Crystal	Space group	Case	Method	Remark	Result
GaInNAs	No. 25	under biaxial strain of -3% in the (100) plane	DFT-PBEsol	-	cell parameter a 3.673 Å; b-axis length 3.738 Å; lattice constant c 5.290 Å; ρ 6.253 g/cc; mean nearest-neighbour (NN) spacing 2.169 Å; minimum distance from N to its nearest neighbors 2.063 Å
Ge3Sb4	No. 176	-	DFT-PBEsol	without LO-TO splitting	highest Γ-point phonon frequency 212 cm-1